Ag₂InSn [No. 65], ε_biax = +2% in the (010) plane
functional: DFT (r2SCAN)
remark: doubtful
DOS within ~0.2 eV of EF: 0.307 states/eV per atom